formula	system	theory	remark	pre-reactive complex energy relative to the separated reactants (free molecule and empty glass) [eV]
silicon-rich a-SiN:H ([H] = 13 at.%, cell composition Si₅₂N₅₆H₁₆)	reaction Si-N + HCl → Si-Cl + H-N of one molecule with one Si-N bond, at one reaction site screened for a low transition-state energy, with a 1.76 Å bond, first shell of attacked Si: 3 N and 1 Si, of leaving N: 3 Si at 106° and 117° from that bond	rev-vdW-DF2 on r²SCAN+rVV10 geometries	not checked against measurements; the glass is a bond-switching model	-0.38